formula & case & theory & remark & result \\
\hline
bare W(110) slab & reaction [C4H9S]* + Mo(NtBu)2(NMe2)2 → NMe2* + [C4H9S]Mo(NtBu)2(NMe2) (Mo(NtBu)2(NMe2)2 = bis(tert-butylimido)bis(dimethylamido)molybdenum) at a full inhibitor layer of butanethiol (bound by BuSH → C4H9S* + ½ H2; 6.1 per nm²), less one molecule per cell,, 1.48 nm² slab cell, gas phase at 10 Pa & transition-state theory on optB88-vdW//r²SCAN+rVV10 & not checked against measurements; from a constrained structure, not a true saddle; the final products' energy is unknown; the reference layer relaxed to a lower form; with estimated vibrations & lg(r$_{net}$ / s⁻¹) per site, competing pathways excluded, T = 150 °C -83.5; lg(r$_{net}$ / s⁻¹) per site, competing pathways excluded, T = 250 °C -68.8; lg(r$_{net}$ / s⁻¹) per site, competing pathways excluded, T = 350 °C -58.8 \\
bare TiN(100) & reaction Mo(CO)6 → Mo(CO)5* + CO* at a full inhibitor layer of thiophene (bound by thiophene → C4H3S* + ½ H2; 3.9 per nm²), 1.78 nm² cell, gas at 10 Pa & transition-state theory on r²SCAN+rVV10 & not checked against measurements; from a constrained structure, not a true saddle; its electronic state is in doubt; the final products' energy is unknown; the inhibitors move aside, over an unknown barrier; with estimated vibrations & lg(r$_{net}$ / s⁻¹) per site, competing pathways excluded, T = 150 °C -26.3; lg(r$_{net}$ / s⁻¹) per site, competing pathways excluded, T = 250 °C -21.7; lg(r$_{net}$ / s⁻¹) per site, competing pathways excluded, T = 350 °C -18.5 \\
hydroxylated wurtzite ZnO(0001), with 5.6 bridging OH per nm² & reaction MoCl5 → MoCl4* + Cl* at a full inhibitor layer of aniline (bound by aniline + OH* → C6H6N* + H2O; 4.9 per nm²), less one molecule per cell,, 1.44 nm² cell, gas at 10 Pa & transition-state theory on optB88-vdW//r²SCAN+rVV10 & not checked against measurements; from a constrained structure, not a true saddle; in the adsorbed product the ligand only bridges to the surface; other bonds change too; the adsorbed precursor is ionized, so this holds only at about one per cell; the inhibitors move aside, over an unknown barrier; the polar slab has an unscreened field; the product can fall back, so it assumes a further step that takes 1 s; the top may be a constrained point on the way into the layer; the top of the way in, as none of the reaction's own was located; with estimated vibrations & lg(r$_{net}$ / s⁻¹) per site, competing pathways excluded, T = 250 °C -5.8; lg(r$_{net}$ / s⁻¹) per site, competing pathways excluded, T = 400 °C -7.8; lg(r$_{net}$ / s⁻¹) per site, competing pathways excluded, T = 550 °C -9.0 \\
model SiOCH: methylated a-SiO$_{2}$, 2.8 Si-CH$_{3}$ nm⁻², 1.4 OH nm⁻² & reaction O-H* + Ni(dmap)2 → O-Ni(dmap)* + Hdmap (Ni(dmap)2 = bis(1-dimethylamino-2-propoxo)nickel) at a full inhibitor layer of (dimethylamino)trimethylsilane (bound by SiMe3(NMe2) + H* → SiC3H9* + C2H7N; 0.7 per nm²), surface cell area 1.45 nm² & r²SCAN+rVV10 & not checked against measurements; an unconfirmed saddle; one patch of a glass that a learned potential made; the slab may have a lower form & transition-state energy relative to the separated reactants -0.14 eV; barrier height measured from the adsorbed state 0.75 eV; change in transition-state energy on inhibition, inhibited minus uninhibited, most favourable site on each surface 0.74 eV \\
bare Pt(111) slab & reaction Ru(EtCp)(NC4H4) → Ru(EtCp)* + NC4H4* (Ru(EtCp)(NC4H4) = (ethylcyclopentadienyl)(pyrrolyl)ruthenium), 1.07 nm² slab cell, gas phase at 10 Pa & transition-state theory on r²SCAN+rVV10 & this method missed its lab check on sticking probabilities; a lower, reacted state exists; its electronic state is in doubt; with estimated vibrations & lg(r$_{net}$ / s⁻¹) per site, competing pathways excluded, T = 150 °C 4.2; lg(r$_{net}$ / s⁻¹) per site, competing pathways excluded, T = 250 °C 4.2; lg(r$_{net}$ / s⁻¹) per site, competing pathways excluded, T = 350 °C 4.1; lg(r$_{net}$ / s⁻¹) per site, competing pathways excluded, T = 450 °C 4.1 \\
bare Cu(100) slab & MoCl5 adsorbed on a full inhibitor layer of (dimethylamino)trimethylsilane (bound by SiMe3(NMe2) → SiC5H14N* + ½ H2; 2.0 per nm²), less one molecule per cell,, surface cell area 1.01 nm² & r²SCAN+rVV10 & not checked against measurements & molecular adsorption energy (negative if bound) -4.73 eV \\
β-Si$_{3}$N$_{4}$(0001) with Si-H and NH surface densities of 6.0 and 6.0 nm⁻² & reaction Si-H* + MoF6 → Si-F* + MoHF5, surface cell area 1.50 nm² & r²SCAN+rVV10 & - & Si-F distance of the bond formed in the reaction, in the product geometry 1.60 Å \\
amorphous HfO$_{2}$ with 6.7×10¹⁴ OH/cm² & reaction [C6H6N]* + GaMe3 → Me* + [C6H6N]GaMe2 (GaMe3 = trimethylgallium) at a full inhibitor layer of aniline (bound by aniline + OH* → C6H6N* + H2O; 4.2 per nm²), less one molecule per cell,, 1.19 nm² slab cell, gas phase at 10 Pa & transition-state theory on rev-vdW-DF2//r²SCAN+rVV10 & not checked against measurements; from a constrained structure, not a true saddle; one patch of a glass that a learned potential made; the products lie above the transition state; with estimated vibrations & log k (base 10, k in s⁻¹) for the surface reaction from the adsorbed state at 250 °C -2.7 \\